First-principles data

Crystal  Symmetry  Functional  Remark  Highest Γ-point phonon frequency [cm^-1]
H₃O₅LiS  Pna2₁  r2SCAN  without LO-TO splitting  3008
pseudobrookite-type TiGa₂O₅  -  r2SCAN  without LO-TO splitting  841
BaSrPdO3  C2/m  r2SCAN  without LO-TO splitting  568
AuCrSnSe3  Cmcm  r2SCAN  without LO-TO splitting  258